First-principles data

With PBEsol, we obtain for the sodium lutetium silver chloride NaLuAg2Cl6 (R3) (at p = 6 GPa) a mean atomic volume of 21.2 Å^3/atom.

Calculations on intermetallic Lu4ScAl5 (P4/mmm) with PET-OMat-S (machine-learned potential) yield a stiffness matrix element C44 of 76.41 GPa and a Poisson's ratio νH in the Hill approximation of 0.303.

With PET-MAD-S 1.6 (machine-learned potential), we obtain for intermetallic IrPb2 (Fm-3m) a longitudinal sound velocity vl (polycrystalline) of 3.035 km/s, an aggregate shear-wave velocity VS of 1.449 km/s and a θD^el of 167.2 K.

With r2SCAN, we obtain for the indium gallium nitride InGa3N4 (Pmm2) an aggregate shear-wave velocity VS of 3.813 km/s and a θD^el of 546.6 K.

With PBEsol+DMFT, we obtain for the titanium tantalum niobium oxide TiTa2NbO8 (C222) a largest local d moment surviving at long times in the paramagnet of 0.369 μ_B, a largest unscreened (instantaneous) d-shell local moment of 1.522 μ_B and a quasiparticle mass enhancement 1/Z of 1.213.

Calculations on the rubidium chromium telluride Rb3CrTe4 (I-43m) (-1% biaxial strain parallel to (001)) with WC yield a net magnetic moment μ of 0.13 Bohr magnetons per atom.

Calculations on Sr3HfTiMnO9 (P3m1) (with the lattice vectors of Ba3HfTiMnO9) with DD-r²SCANH yield a net magnetic moment μ of 0.20 Bohr magnetons per atom.

With r2SCAN, we obtain for intermetallic MoCr5 (Cmmm) a density of states within about 0.2 eV of the Fermi energy of 0.605 states/eV per atom.

With HSE06, we obtain for K3AsP2 (C2/c) (-0.8% uniaxial strain parallel to [100]) (remark: doubtful) a mh* (harmonic average over directions) of 2.037 mₑ.

Calculations on the potassium lithium chromium hydride K2LiCrH6 (P-3m1) with LDA (remark: doubtful: it includes the strain energy of another functional's geometry) yield a formation energy from the elements of -0.37 eV atom⁻¹.

Calculations on IrTeF (P3m1) with LDA (remark: doubtful: it relaxed to a cell whose proportions differ from the given one's by over 8%) yield a mean atomic volume of 17.3 Å^3/atom.

Calculations on Rb2MgCdF6 (Fm-3m) with PBEsol yield a calculated direct band gap of 5.024 eV.

Calculations on 211 MAX phase chromium aluminium carbide with optB86b-vdW (remark: doubtful: it includes the strain energy of another functional's geometry) yield a formation energy from the elements of -0.22 eV atom⁻¹.

In experiments on LaNi4Co (CaCu5 type, P6/mmm), the formation enthalpy is -147.3 kJ/mol (298 K). Calculations on intermetallic LaNi4Co (Cmmm) with SOGGA (remark: doubtful: it includes the strain energy of another functional's geometry) yield a formation energy from the elements of -0.18 eV atom⁻¹.

Calculations on the magnesium cadmium mercury sulfide MgCdHg4S6 (Cm) (+0.8% uniaxial strain parallel to [100]) with PBEsol yield a mean atomic volume of 24.9 Å^3/atom.

With r²SCAN+D3(BJ), we obtain for C11H15CuCl2N2O2 (P1) (at 2 GPa) a lowest zone-centre optic mode frequency (negative when imaginary) of 49.66 cm-1.